When Sr2Ca2AsBiO [I4mm, #107] (+3% biaxial strain in the (110) plane, other dimensions held) is calculated with LDA (VWN), the calculated direct gap E_g,dir is 0.980 eV. When YbBr2 (ytterbium(II) bromide) [Pnnm, #58] is calculated with SOGGA11-X (remark: 4f levels left out), the calculated direct gap E_g,dir is 7.424 eV. We ran HSE06 on Ba2SiO4 (barium orthosilicate) [P2_1/m, #11] (-1.2% biaxial strain in the (100) plane) and found that its calculated direct gap E_g,dir is 6.120 eV, its E_strained − E_unstrained is 1.604 meV/atom and its average of the two in-plane principal stresses (tension taken as positive) is -1.027 GPa. We ran LDA on Ca2MgSe3 [Immm, #71] and found that its calculated direct gap E_g,dir is 2.248 eV. When geikielite (magnesium titanate) (-4.5% uniaxial strain along [0001]) is calculated with HSE06, the calculated direct gap E_g,dir is 5.377 eV, the E_strained − E_unstrained is 17.40 meV/atom and the longitudinal stress in uniaxial tension (+) or compression (−) is -11.72 GPa. In experiments on unstrained MgTiO3 (geikielite, R-3), the band gap is 3.7 eV. We ran rev-vdW-DF2 on ordered Hf0.8Zr0.2S2 [C2/m, #12] and found that its calculated direct gap E_g,dir is 0.888 eV. When TiS2Br2 [C2/m] is calculated with HSE06+D3, the calculated direct gap E_g,dir is 2.025 eV. When C6H18SSi2 [C2/c, #15] (at 6 GPa) is calculated with HSE06+D3, the calculated direct gap E_g,dir is 6.199 eV. When SnO2 [P42/mnm] (on the lattice of TiO2) is calculated with GW (G0W0@PBEsol), the calculated direct gap E_g,dir is 5.026 eV. In experiments on SnO2 (P42/mnm), the band gap is 3.5 eV (n-type electrode). We ran HSE06 on ordered YGa2Sc0.5Al0.5N4 [Amm2, #38] (-2% uniaxial strain along [001]) and found that its calculated direct gap E_g,dir is 2.998 eV and its median of the energy distribution of optical transitions is 7.657 eV. We ran HSE06 on ordered BaMo0.5W0.5O4 [I-4, #82] and found that its calculated direct gap E_g,dir is 5.883 eV. We ran HSE06+D3 on GeCl3F3Si [C2/m] (at 3 GPa) and found that its calculated direct gap E_g,dir is 6.344 eV and its orientationally averaged effective hole mass (harmonic average) is 1.552 m_0. We ran rev-vdW-DF2 on ordered GaSe0.5S0.5 [P2_1/m, #11] and found that its calculated direct gap E_g,dir is 0.959 eV. When Mg6Te5Se [C2/m, #12] (+3.6% shear strain between [001] and [010]) is calculated with revTPSS, the calculated direct gap E_g,dir is 0.767 eV. We ran r2SCAN on LaYO3 (lanthanum yttrium oxide) [P-6m2, #187] (+1.6% biaxial strain in the (0001) plane) and found that its calculated direct gap E_g,dir is 2.589 eV. We ran HSE06 on triclinic CaGe2O5 (-1.5% biaxial strain in the (001) plane) and found that its calculated direct gap E_g,dir is 4.836 eV, its E_strained − E_unstrained is 4.804 meV/atom and its average of the two in-plane principal stresses (tension taken as positive) is -4.244 GPa.